Computed values

NbSi2 (space group P6222), iron impurity atoms dissolved, chemical potentials bounded by the elemental phases or spontaneous vacancy formation, competing compounds not considered | r2SCAN (remark: this method missed its lab check; this route is in doubt) | Q (V_Nb mechanism, equilibrium, Nb-rich, from the most stable site) 10.24 eV | activation energy for Nb-vacancy-mediated diffusion at equilibrium under Si-rich conditions, referenced to the most stable site 6.90 eV